Calculated properties

## RbKPb2S3 [P-1]
r2SCAN+rVV10 results
mass density: 4.88 g cm⁻³
energy above the lowest-energy combination of other phases: -3 meV atom⁻¹
E$_{coh}$: 3.41 eV per atom

## triclinic Cl$_{13}$H$_{3}$N$_{2}$Si$_{2}$ [P1]
PBE+D3 results
mass density: 1.83 g cm⁻³